DFT results

Hf(NEtMe)4 adsorbed on hydroxylated monoclinic HfO2(-111), with 2.3 terminal OH, 2.3 bridging OH and 2.3 H2O per nm², coverage 0.76 per nm², reacted: HfC12H33N4 (with H from the surface, on Hf and O) / RPBE-D3//r2SCAN+rVV10 (remark: not checked against measurements; other products may be lower) / reactive adsorption energy from the gas (negative if exothermic) -2.10 eV
SiH2I2 adsorbed on hydroxylated β-Ga2O3(010), with 5.8 terminal OH and 5.8 bridging OH per nm², coverage 0.73 per nm², reacted: split into SiH2I (on O) and I (on Ga), 1 I-Si bond opened / rev-vdW-DF2//r2SCAN+rVV10 (remark: not checked against measurements; other products may be lower) / reactive adsorption energy from the gas (negative if exothermic) -1.69 eV
adsorbed SiH2Cl2 on fluorinated bixbyite-phase In2O3(111) with an F density of 10.1 nm⁻², coverage 0.56 per nm², reacted: split into SiH2FCl (with F from the surface, unbound) and Cl (on In), 1 Si-Cl bond opened / ωB97M-V//r2SCAN+rVV10 (remark: not checked against measurements; one of several forms of this termination; other products may be lower) / reactive adsorption energy from the gas (negative if exothermic) -1.54 eV
O3 adsorbate on Ge(110) with a complete Ge–H termination layer, coverage 0.74 per nm², reacted: split into O2 (on Ge) and O (on Ge), 1 O-O bond opened / HSE06-D3//r2SCAN+rVV10 (remark: not checked against measurements; other products may be lower) / reactive adsorption energy from the gas (negative if exothermic) -4.43 eV
BCl3 adsorbed on GaN(10-10) carrying a single OH on every top-layer Ga and a single H on every top-layer N, coverage 1.01 per nm², reacted: split into BOHCl2 (with OH from the surface, unbound) and Cl (on Ga), 1 B-Cl bond opened / rev-vdW-DF2//r2SCAN+rVV10 (remark: not checked against measurements; other products may be lower) / reactive adsorption energy from the gas (negative if exothermic) -1.77 eV
atomic N adsorbed on GaAs(100)-(2×2), ending in As dimers with one H each, coverage 0.78 per nm², reacted: NH (with H from the surface, on As and Ga) / RPBE-D3//r2SCAN+rVV10 (remark: not checked against measurements; other products may be lower) / reactive adsorption energy from the gas (negative if exothermic) -4.53 eV
O2/β-Si3N4(10-10) with 4.5 NH2 and 4.5 NH per nm², coverage 0.76 per nm², reacted: split into O (on Si) and NOH2 (with NH2 from the surface, unbound), 1 O-O bond opened / r2SCAN+rVV10 (remark: not checked against measurements; other products may be lower) / reactive adsorption energy from the gas (negative if exothermic) -0.24 eV
acetylacetone (enol) adsorbed on hydroxylated MgO(111), with 13.1 bridging OH per nm², coverage 1.09 per nm², reacted: split into C5H7O2 (unbound) and H (on O), 1 O-H bond opened / rev-vdW-DF2//r2SCAN+rVV10 (remark: not checked against measurements; other products may be lower) / reactive adsorption energy from the gas (negative if exothermic) -0.64 eV
MeOH adsorbed on bare 4H-SiC(11-20), coverage 0.93 per nm², reacted: split into CH3O (on Si) and H (on C), 1 O-H bond opened / ωB97M-V//r2SCAN+rVV10 (remark: the same calculation in r2SCAN+rVV10 missed its lab check; other products may be lower) / reactive adsorption energy from the gas (negative if exothermic) -3.47 eV
HBr adsorbed on the clean anatase TiO2(001) surface, coverage 0.78 per nm², reacted: split into Br (on Ti) and H (on O), 1 Br-H bond opened / RPBE-D3//r2SCAN+rVV10 (remark: not checked against measurements; the real surface's reconstruction is left out; the surface is metastable, as it has a lower form; other products may be lower) / reactive adsorption energy from the gas (negative if exothermic) -1.96 eV
SiH2I2 on hydroxylated w-ZnO(0001) with 5.6 bridge-bonded OH per nm², coverage 0.92 per nm², reacted: split into SiH2 (on O) and 2 × I (on Zn), 2 I-Si bonds opened / RPBE-D3//r2SCAN+rVV10 (remark: not checked against measurements; the slab has an unscreened polarization field; other products may be lower) / reactive adsorption energy from the gas (negative if exothermic) -5.17 eV
RuO4 adsorbed on bare Al(111), coverage 0.91 per nm², reacted: split into RuO3 (on Al) and O (on Al), 1 Ru-O bond opened / rev-vdW-DF2 (remark: the same calculation in r2SCAN+rVV10 missed its lab check; other products may be lower) / reactive adsorption energy from the gas (negative if exothermic) -7.92 eV